Simulation summary

ordered LaP0.8As0.2 (space group Immm, no. 71) by HSE06 hybrid DFT (remark: doubtful: it includes the strain energy of another functional's geometry) -> formation energy from the elements -1.80 eV/atom
IrNi3 (space group P4/mmm, no. 123), platinum replacing iridium, sublattice concentration 1/8 by r2SCAN meta-GGA -> DOS near EF (about ±0.4 eV) 1.192 states/eV per atom, spin polarisation of the electronic states near the Fermi level -45.31 %, total spin magnetic moment of the cell 22.9 Bohr magnetons, maximum spin magnetic moment on a single atom 0.852 Bohr magnetons
InGaAlN3 (space group P63mc, no. 186), titanium replacing indium, sublattice concentration 1/8 by N12 (remark: doubtful) -> total spin magnetic moment of the cell 0.125 Bohr magnetons, maximum spin magnetic moment on a single atom 0.095 Bohr magnetons
ordered W0.6Mo0.4 (space group Fmmm, no. 69) by SevenNet-l3i5 (machine-learned potential) -> volume per atom 16.1 Å^3/atom
trirutile MgBi2O6, nickel replacing bismuth, sublattice concentration 1/8 by DFT (PBEsol) (remark: doubtful: the cell isn't fully relaxed) -> total spin magnetic moment of the cell 1.004 Bohr magnetons, maximum spin magnetic moment on a single atom 0.154 Bohr magnetons
ZnIn5Ga4 (space group C2/m, no. 12) by SG4 (remark: doubtful) -> DOS near EF (about ±0.2 eV) 0.379 states/eV per atom
Sb2AsS2 (space group C2/m, no. 12), gallium replacing arsenic, sublattice concentration 1/6 by r2SCAN+rVV10 -> unit cell dimension a 10.95 Å, length of lattice vector b 3.981 Å, length of lattice vector c 12.47 Å, avg. dopant–NN distance (3 neighbors) 2.560 Å, relative change in mean atomic volume 0.885 %
La3Pt2In3 (space group P-62m, no. 189), neutral missing lanthanum atom, 24-atom supercell by rMS-RPBEl -> DOS near EF (about ±0.4 eV) 0.688 states/eV per atom